Simulation summary

r2SCAN run on Rb2MoO4 (rubidium molybdate) [No. 12] finished: modulus of rigidity = 10 GPa, Young's modulus = 27 GPa